InGaZnO$_4$ with an amorphous structure, O atom (bonded to 2 In and 1 Zn; 3.53 Å from the defect) at an O vacancy holding one H (charge +1; as H on metal; the missing O was bonded to 2 Ga and 1 Zn; nearest metals Ga at 1.8 Å, Zn at 2.0 Å, Ga at 2.8 Å, Zn at 3.2 Å and In at 3.3 Å) by HSE06 on r2SCAN geometries (remark: such values missed their lab check; a learned potential made the glass) => quadrupole coupling C_Q of ¹⁷O 3.83 MHz